DFT results

Q: What does RPBE//rev-vdW-DF2 give for H transfer from HCOOH* to Me-amd* to form HMe-amd* and HCOO* on Ru(10-15) (HMe-amd: N,N'-dimethylacetamidine, Me-amd: N,N'-dimethylacetamidinate)?
A: The activation barrier from reactants adsorbed at infinite separation is 0.50 eV.

Q: What does RPBE//rev-vdW-DF2 give for the reaction Al(CH3)3Cl* + MoCl4* → Al(CH3)2Cl* + Mo(CH3)Cl4* on Mo(110) (remark: a pose with a barely broken bond is lower; only an estimate, as no saddle converged; a reactant or product has no intact minimum; the top lies below the separated reactants or products)?
A: The activation barrier from reactants adsorbed at infinite separation is -0.04 eV.